Formula & Symmetry & System & Method & Remark & D(E) averaged from about 0.2 eV below to about 0.2 eV above E$_F$ [states/eV per atom] \\
\hline
AlSb (aluminum antimonide) & Cm, No. 8 & (010) surface, 9.6 Å film & HSE & - & 0.131 \\
MgTi$_2$Mo & P4/mmm, No. 123 & (110) surface, 11.4 Å film & DFT-LDA & - & 1.265 \\
Ti$_5$Si & Cmmm, No. 65 & (100) surface, 5.9 Å film & BEEF-vdW & - & 1.261 \\
CrB (chromium monoboride) & Cmcm, No. 63 & (100) surface, 8.7 Å film & HSE & - & 0.476 \\
Zr$_2$Ti$_3$Ge$_4$ & P2$_1$/c, No. 14 & (010) surface, 3.4 Å film & GGA-PBEsol & - & 1.241 \\
Ca$_2$Ni$_2$GaC & Immm, No. 71 & (100) surface, 6.0 Å film & GGA-PBEsol & doubtful & 0.531 \\
Nb$_8$Au & I4/mmm, No. 139 & (110) surface, 13.7 Å film & r2SCAN+SOC & - & 1.087 \\
Hf$_2$CuGa$_2$ & P4/mbm, No. 127 & (100) surface, 9.5 Å film & r²SCAN & doubtful & 0.544 \\
Mg3La4Sc & P4/mmm & (110) surface, 13.7 Å film & HSE12s & - & 1.056 \\
Au$_2$CuZn$_4$ & R$\bar{3}$m, No. 166 & - & WC & - & 0.275 \\
MgHf$_4$Zr$_5$ & P4/mmm, No. 123 & - & r²SCAN & - & 1.224 \\
Mg$_2$YAu & Cmcm, No. 63 & (010) surface, 15.2 Å film & r2SCAN+SOC & - & 0.567 \\